DFT results

* Nb1 Si2 Ta1 [Pmm2, no. 25], P = 2.5 GPa: GGA-PBE density of electronic states g(E) within roughly 0.4 eV on either side of the Fermi level 0.477 states/eV per atom